Simulation summary

Task: estimate the PBEsol + dilute-defect thermodynamics result for Ta<sub>2</sub>Si [#140] (Si-rich by 0.2 at.%) (remark: the same calculation in r2SCAN missed its lab check on diffusion in compounds).
Answer: total effective activation energy (vacancy formation plus migration) for diffusion perpendicular to the c axis by Ta vacancies at 300 °C 4.95 eV, Q<sub>eff</sub> for basal-plane diffusion via divacancies at 300 °C, E<sub>f</sub> + E<sub>m</sub> 7.35 eV and effective activation energy for Ta interstitial-mediated diffusion in the basal plane at 300 °C (formation + migration) 9.31 eV

Q: What does PBEsol + dilute-defect thermodynamics give for TaSi<sub>2</sub> [#180] (Si-rich by 0.2 at.%) (remark: the same calculation in r2SCAN missed its lab check on diffusion in compounds; a lower path may exist)?
A: The c-axis effective activation energy for diffusion mediated by Ta vacancies at 300 °C, E<sub>f</sub> + E<sub>m</sub> is 5.28 eV, the total effective activation energy Q<sub>c</sub> for diffusion parallel to the c axis by the Si antisite/vacancy defect pair at 300 °C, sum of formation and migration terms is 4.52 eV, the Q<sub>2V</sub>,eff (∥ c, 300 °C), E<sub>f</sub>,2V + E<sub>m</sub>,2V is 5.93 eV and the Q<sub>eff</sub> (Ta interstitial, ∥ c, 300 °C), formation plus migration is 9.65 eV.